Calculated properties

electron-induced heterolytic cleavage SiFBr3 → SiFBr2⁺ + Br⁻ in the gas phase by CCSD(T)//ωB97X-D3(BJ) (remark: not checked against measurements) => thermochemical threshold at 0 K 8.55 eV
gas-phase ion-pair formation e⁻ + AlCl(NEt2) → Al(NEt2)⁺ + Cl⁻ + e⁻ by B2GP-PLYP-D3(BJ)//ωB97X-D3(BJ) (remark: not checked against measurements) => thermochemical threshold at 0 K 7.40 eV
gas-phase ion-pair formation e⁻ + Ru(Me-amd)2(CO) → Ru(Me-amd)(CO)⁺ + Me-amd⁻ + e⁻, Me-amd: N,N'-dimethylacetamidinato by B2GP-PLYP-D3(BJ)//ωB97X-D3(BJ) (remark: not checked against measurements) => thermochemical threshold at 0 K 8.64 eV
gas-phase dissociative ionization e⁻ + Si2H5(NiPr2) → SiH3SiHN(CH(CH3)2)2⁺ + H + 2 e⁻, parent molecule: (diisopropylamino)disilane by PBE0-D3(BJ)//ωB97X-D3(BJ) (remark: not checked against measurements) => thermochemical threshold at 0 K 9.30 eV
gas-phase electron-impact dissociative ionization WOCl4(OH2) + e⁻ → O⁺ + WCl4(OH2) + 2e⁻ by ωB97M-V//ωB97X-D3(BJ) (remark: not checked against measurements) => thermochemical threshold at 0 K 19.50 eV
gas-phase ion-pair formation e⁻ + InCp → In⁺ + Cp⁻ + e⁻ by B2GP-PLYP-D3(BJ)//ωB97X-D3(BJ) (remark: not checked against measurements) => thermochemical threshold at 0 K 7.23 eV
gas-phase dissociative electron attachment e⁻ + ZrCl2(OtBu) → ZrCl(OtBu)⁻ + Cl by PBE0-D3(BJ)//ωB97X-D3(BJ) (remark: not checked against measurements) => thermochemical threshold at 0 K 4.46 eV
gas-phase ion-pair formation e⁻ + AlH2(nPr) → AlH(nPr)⁺ + H⁻ + e⁻ by PBE0-D3(BJ)//ωB97X-D3(BJ) (remark: not checked against measurements) => thermochemical threshold at 0 K 9.06 eV
the gas-phase dissociative ionization e⁻ + RuCl2(NH2) → RuCl(NH2)⁺ + Cl + 2 e⁻ by r²SCAN-D4//ωB97X-D3(BJ) (remark: not checked against measurements) => thermochemical threshold at 0 K 11.56 eV
gas-phase dissociative ionization e⁻ + Nb(NtBu)Br2 → Nb(NtBu)Br⁺ + Br + 2 e⁻ by B2GP-PLYP-D3(BJ)//ωB97X-D3(BJ) (remark: not checked against measurements) => thermochemical threshold at 0 K 11.06 eV
gas-phase DEA channel CH2(SiCl3)2 + e⁻ → SiCl3CH2 + SiCl3⁻, parent molecule: bis(trichlorosilyl)methane by B2GP-PLYP-D3(BJ)//ωB97X-D3(BJ) (remark: not checked against measurements) => thermochemical threshold at 0 K 1.08 eV
gas-phase dissociative electron attachment e⁻ + MoCp2H2 → MoCpH2⁻ + Cp by r²SCAN-D4//ωB97X-D3(BJ) (remark: not checked against measurements; the double hybrid and the other functionals disagree) => thermochemical threshold at 0 K 3.64 eV